{"formula": "film of cubic LuMg(100) on tetragonal ZnGeAs₂(100)", "xc": "r²SCAN+rVV10", "remark": "this method failed a lab check: work of separation", "work of separation [J/m²]": 3.12}
{"formula": "film of orthorhombic Ag₂GeO₃(010) on rhombohedral CaMgC₂O₆(101̄1)", "xc": "r²SCAN+rVV10", "work of separation [J/m²]": 1.06, "shortest distance across [Å]": 2.00, "interface dipole [eV]": 0.528}